Calculations on an O atom (neighbours Ga at 1.87 Å (which has 4 O), Zn at 1.94 Å (4 O), Zn at 2.02 Å (4 O), Zn at 2.06 Å (4 O)) in amorphous GaZnO_x (Ga/Zn = 1/2) (non-defective cell, melt-quench realization 6) with HSE06 ΔSCF on r2SCAN geometries (remark: not checked against measurements; a learned potential made the glass) yield a XPS chemical shift ΔE$_b$ of the O 1s level relative to its mean in the defect-free film of 0.50 eV.
Calculations on SiBrI$_2$(ads) → SiI$_2$(ads) + Br(ads) on HfSi(210) (Si termination, b < c < a setting) with r2SCAN+rVV10//rev-vdW-DF2 (remark: not checked against measurements) yield a ΔE$_r$ (each adsorbed species calculated separately) of -0.49 eV.
Calculations on a Si dopant on an Y site (SiY) in cubic yttrium oxide in Ia$\bar{3}$ (charge +2, spin 1/2, on the Y site with 6 O at a mean 2.28 Å, about C1 symmetry, nucleus: Y with 6 O at 2.21 to 2.53 Å, 2.34 Å from the atom with the most spin) with r2SCAN on HSE06 geometries yield a Voronoi atomic spin population ρ of -0.007 electrons.
With r2SCAN+rVV10, we obtain for polar orthorhombic (Pca21) ZrO2 with Ta on 6.25% of the cation sites and N on 3.12% of the anion sites (stress-free, one quasi-random Zr30Ta2O62N2 cell, lowest unconstrained path found for polarization reversal in 32 formula units) (remark: not checked against measurements) a ferroelectric switching energy barrier of 41.9 meV per formula unit.
Calculations on N on O's site next to interstitial F in monoclinic ZrO2 in P21/c (charge -1, spin 1/2, on the O site with 3 Zr at a mean 2.09 Å, about C1 symmetry, nucleus: Zr with 6 O at 2.08 to 2.32 Å, 1 N at 2.12 Å and 1 F at 2.28 Å, 2.12 Å from the atom with the most spin) with DD-PBE0 on HSE06 geometries (remark: this charge is never the stable one; the isotropic part lacks core polarization) yield an axial hyperfine parameter b of ⁹¹Zr (defined by A∥ = a + 2b) of -2.86 MHz.
Calculations on a C atom (bonded to 3 H and C; C-C 1.52 Å) of intact adsorbed SiH3(NiPr2) on bare GaN (10$\bar{1}$0) substrate (adsorbed at a surface density of 1.01 × 10¹⁴ per cm²) with PBEsol ΔSCF on r2SCAN+rVV10 geometries (remark: its lab check passed, but had no case like this; at best metastable, as a reacted form is lower) yield an E$_B$(C 1s) (adsorbate-free surface E$_{vac}$ = 0, calibrated to one experimental line) of 290.00 eV.
Calculations on a Ni dopant on a La site (NiLa) in hexagonal lanthanum oxide in P$\bar{3}$m1 (net spin moment: 5 μB for charge +2, 4 μB for charge +1) with HSE06 (remark: the same atoms are lower as another defect; the spin is unsure; one vibration describes it poorly; from an extrapolated curve; such values missed their lab check) yield a Huang–Rhys factor in charge state +2, starting from the geometry of charge state +1 of 52.
Calculations on a Cl atom (bonded to Al; accepting an H bond from N) of intact adsorbed AlMe2Cl on (0001)-oriented β-Si$_3$N$_4$ with 6.0 F per nm² and 6.0 NH per nm² (adsorbed at a surface density of 0.67 × 10¹⁴ per cm²) with r2SCAN ΔSCF on r2SCAN+rVV10 geometries (remark: its lab check passed, but had no case like this) yield an E$_B$(Cl 2p3/2) (adsorbate-free surface E$_{vac}$ = 0, calibrated to one experimental line) of 204.03 eV.
With HSE06, we obtain for the tetragonal (P42/nmc) phase of Hf$_{0.25}$Zr$_{0.75}$O$_2$ doped with Sr on 6.25% of cation sites, with 3.12% of the O sites vacant for charge compensation (fully relaxed, single Zr$_{23}$Hf$_7$Sr$_2$O$_{62}$ SQS) (remark: the same calculation in r2SCAN+rVV10 missed its lab check; the tetragonal cell is distorted, and is tetragonal only on average; nearer to cubic than to tetragonal) an average low-frequency dielectric constant at constant strain of 30.7, an ε$_{min}$^S (static, smallest principal value) of 26.3, an intermediate principal low-frequency dielectric constant at constant strain, ionic plus electronic of 29.6 and a largest principal static relative permittivity ε^S of 36.2.
Calculations on cubic cobalt disilicide in Fm$\bar{3}$m (fluorite structure, (111)[11$\bar{2}$] shear, other stress components relaxed) with r²SCAN (remark: past the first instability in r2SCAN) yield a lowest phonon frequency at 21% shear strain (small-supercell wavevectors, translational modes excluded, negative if imaginary) of 0.26 THz, a lowest phonon frequency at 24.5% shear strain (small-supercell wavevectors, translational modes excluded, negative if imaginary) of -1.35 THz and a lowest phonon frequency at 28% shear strain (small-supercell wavevectors, translational modes excluded, negative if imaginary) of -1.96 THz.
With r²SCAN, we obtain for tetragonal MoSi$_2$(110)/β-Si$_3$N$_4$(0001) coincidence interface with P substituting for Mo (ground-state solute site, one solute per 0.53 nm² of interface, lattice-matched at 3:1 surface cells with a 29.9° twist, Si$_3$N$_4$ strained by 3.1% and 2.8%) (remark: an idealized interface, with no sites tried inside the Si3N4) a nearest Si neighbor distance of the P solute of 2.26 Å, a nearest N neighbor distance of the P solute of 2.99 Å, a nearest Mo neighbor distance of the P solute of 3.05 Å, a Bader charge of the P solute of -1.39 e, a magnetic moment of the P solute (Hirshfeld) of 0.00 μB and a Voronoi polyhedral volume of the P solute atom of 16.1 Å³.
With rev-vdW-DF2, we obtain for an ordered monolayer of the phosphonic acid C10H6F17O3P (R-PO(OH)2 → RPO3H* + ½ H2, R = 1H,1H,2H,2H-perfluorodecyl) on uncoated NiAl(110) substrate (packing density 2.47 molecules/nm², 2 per supercell) (remark: this kind of calculation missed its lab check; such changes were mostly too negative) a ΔWF upon coating of -0.26 eV.
With r²SCAN, we obtain for the O interstitial at SiO$_2$/4H-SiC interfaces on the two polar faces (4.6 Å into the 4H-SiC from interface 1, the Si face, (0001), of 4H-SiC against SiO2, bonded to 1 C + 1 Si at charge 0, bonded to 3 Si at charge -2, Fermi level at the VBM of 4H-SiC, against O2 molecules) (remark: one site in one model; a charge may be bound only by the small cell; not checked against measurements) a formation energy of the defect with charge q = -1 of 3.33 eV.
With PW6B95-D3(BJ)//ωB97X-D3(BJ), we obtain for the gas-phase ligand exchange Rh(EtCp)(CO)2 + Al(CH3)3 → Rh(CH3)(CO)2 + Al(EtCp)(CH3)2 (remark: not checked against measurements; one step's saddle wasn't found in DFT) a 298 K enthalpy of the transition structure for elementary step 1 of 2 on the singlet PES relative to infinitely separated reactants of 74.4 kJ/mol.
With r²SCAN, we obtain for Pt2Si in I4/mmm (in shear on (011) along [11-1], other stresses relaxed) (remark: past the peak, where the crystal may have given way) a length of the most stretched Pt–Pt bond at 5.7% shear strain of 2.855 Å.
Calculations on an N atom (in a molecule with no bond to the surface; bonded to H and 2 C) of intact adsorbed imidazole on Si(100)-2×1 surface saturated with H–Si–Si–OH dimers, all oriented the same way within a row (adsorbed at a surface density of 0.85 × 10¹⁴ per cm²) with PBEsol ΔSCF on r2SCAN+rVV10 geometries (remark: not checked against measurements; the surface is metastable, as it has a lower form) yield a core-level N 1s binding-energy shift (relative to N bonded to H and 2 C in gaseous imidazole) of -0.62 eV.
Calculations on Si–O bond cleavage in Si(OH)$_3$-OSiH$_3$ (a cluster model of SiO$_2$) by OH⁻ in aqueous solution (with 6 extra explicit water molecules and 1 M etchant, via an associative route) with LC-ωPBE-D3(BJ)/SMD//B3LYP-D4 (remark: this method missed its lab check; the change with temperature is unreliable) yield a per-bond log10 TST rate (rate in s⁻¹) for 1 M etchant at T = 80 °C of 3.8.
With r²SCAN, we obtain for an H atom (neighbours Ga at 1.57 Å (which has 3 O), Ga at 1.91 Å (4 O), Zn at 2.24 Å (3 O); nearest O at 2.47 and 2.57 Å; H at 2.18 Å) at an O vacancy holding two H (charge 0; as two H on metals; the missing O was bonded to 2 Ga and 1 Zn; nearest metals Ga at 1.7 Å, Zn at 1.8 Å, Ga at 2.1 Å, Ga at 3.0 Å and Ga at 3.3 Å) in amorphous GaZnO_x (Ga/Zn = 2/1) (remark: such values missed their lab check, which had only other elements; a learned potential made the glass) a C_Q (e²qQ/h) of ²H of 0.088 MHz and a quadrupolar asymmetry parameter η$_Q$ of 0.04.
Calculations on calcium- and germanium-codoped wurtzite GaN, with 12.5% and 12.5% of cation sites occupied, respectively (fully relaxed, single Ga$_{36}$Ca$_6$Ge$_6$N$_{48}$ SQS) with GGA-PBEsol (remark: not checked against measurements) yield a static k value perpendicular to the c-axis at fixed strain of 11.10 and a static relative permittivity ε$_r$ along c at constant strain of 11.95.
With optB86b-vdW, we obtain for H-MoTe$_2$ (one layer) on a polar CuInP$_2$S$_6$ monolayer substrate (√3×√3 on 1×1 cells, rotated by 30°, the polar layer strained to fit, the polar layer's dipole away from H-MoTe2, which lies on its side without the Cu) (remark: not checked against measurements; sensitive to the choice of valence shells) an interlayer binding energy of 22.52 meV/Å^2 and an interlayer distance between facing atomic planes of 3.290 Å.
Calculations on the reaction Zn* + F* + HBr(g) → ZnBr* + HF(g) at the added Zn atom (originally bonded to 5 F) on (110) surface of ZnF$_2$ with one extra ZnF$_2$ unit (surface unit cell of 1.65 nm²) with rev-vdW-DF2//r2SCAN+rVV10 (remark: not checked against measurements) yield a ΔE$_{rxn}$ for the ligand-uptake step of -0.59 eV.
Calculations on a Ga atom (bonded to 4 O; 3.05 Å from the defect) at an O vacancy (charge +2; the missing O was bonded to 1 In, 1 Ga and 1 Zn; nearest metals Ga at 2.0 Å, Zn at 2.3 Å, In at 2.8 Å, Ga at 3.1 Å and Zn at 3.1 Å) in amorphous indium gallium zinc oxide with an atomic ratio of In:Ga:Zn = 1:4:1 with LAK on r2SCAN geometries (remark: such values missed their lab check; a learned potential made the glass; includes a lasting rearrangement of the glass) yield a nuclear quadrupole coupling constant C_Q of ⁷¹Ga of 9.1 MHz.
Calculations on a parallel bilayer of CdI2-type PbCl2 midway between AbC AbC and AbC BcA stacking (atomic planes listed from the bottom, A/B/C for anions and a/b/c for cations) with rev-vdW-DF2 in Quantum ESPRESSO on VASP's geometries (remark: not checked against measurements) yield a stacking energy relative to AbC AbC of 17.46 meV per unit cell.
With HSE06, we obtain for V_O near the a-HfO$_2$/a-Al$_2$O$_3$ interface (distance from interface 1 into the amorphous Al$_2$O$_3$: 5.0 Å) (remark: one site in one model; the defect moves or rebonds away from this site; an unsure charge correction; a lower structure may be missing; this method missed its lab check) an E$_t$ − E$_v$ (+2/0), a-HfO$_2$ of 3.95 eV.